DFT results

Q: What does r2SCAN+U give for NiAu2GaO4 (P-3m1)?
A: The NN Au–O separation is 1.99 angstrom, the NN Ga–O separation is 1.99 angstrom and the NN Ni–O separation is 2.00 angstrom.

Q: What does r2SCAN give for Sn2PdSr (Cmcm)?
A: The D(EF) is 0.39 per eV per atom.

When AgInSe2 (chalcopyrite, I-42d) is measured, the bulk modulus is 42 GPa.
Q: What does r2SCAN+rVV10 give for orthorhombic silver indium diselenide?
A: The bulk modulus K is 53 GPa.

Q: What does r2SCAN+rVV10 shifted to the HSE06 gap give for C4H18B2P2 (P2_1/c)?
A: The direct optical absorption onset E_onset at 1 μm⁻¹ is 6.94 eV, the calculated absorption onset energy minus bandgap is 0.12 eV, the direct optical absorption onset E_onset at 10 μm⁻¹ is 7.07 eV, the linear absorption coefficient (direct transitions, 589 nm) is 0.00 per μm and the limiting efficiency of a 0.5-micrometre-thick solar cell based on the direct absorption spectrum is 0.0 %.

Task: estimate the r2SCAN result for Ca2Os2O7 (Fd-3m).
Answer: E_coh (SOC) 5.62 eV/atom

Q: What does r2SCAN give for Ga6RuNiBa2 (R-3m)?
A: The unscreened plasma energy of the conduction electrons is 1.99 eV, the lowest bare plasma energy over all polarisations is 1.68 eV, the energy of the lowest plasmon mode is 12.28 eV, the solar absorptance of an opaque sample is 46 %, the T_vis of a 10 nm film is 24 % and the bandwidth of hyperbolic dispersion is 0.00 eV.

Task: estimate the r2SCAN result for ZrHf2Sc3N6 (C2/m).
Answer: NN Hf–N separation 2.24 angstrom, NN Sc–N separation 2.25 angstrom and NN Zr–N separation 2.27 angstrom

Q: What does r2SCAN give for L21 AlZrCu2?
A: The NN Cu–Al separation is 2.69 angstrom and the NN Cu–Zr separation is 2.69 angstrom.